DFT results

- C4H5N3Se5 in P-1: r2SCAN+D3(BJ) volume per atom 15.9 Å^3/atom
- SiSn in P63mc: DFT-LDA (remark: without LO-TO splitting) highest-frequency Γ mode without LO–TO splitting 349 cm-1
- NiPd3InSn in P3m1: MACE-MPA-0 (machine-learned potential) elastic tensor component C11 178.7 GPa, elastic tensor component C12 116.4 GPa, elastic tensor component C13 74.04 GPa, elastic tensor component C33 202.2 GPa, elastic tensor component C44 6.76 GPa
- C5H3At2N in Fmm2: BEEF-vdW volume per atom 20.2 Å^3/atom
- FeO6Sr2Ta in Fm-3m: DFT (r2SCAN) elastic tensor component C12 112.8 GPa, elastic tensor component C44 99.48 GPa, largest on-site spin moment 4.142 μ_B
- PSbTi2 in P63/mmc: PET-MAD-S 1.6 (machine-learned potential) volume per atom 17.9 Å^3/atom
- AgIn2Sb in Amm2, using the In2AuSb cell parameters: hybrid DFT (HSE06) calculated bandgap 0.00 eV
- AsO8Sc2V in I-4, ε = +2% along [001], all other strain components zero: hybrid DFT (HSE06) electron band mass 3.15 mₑ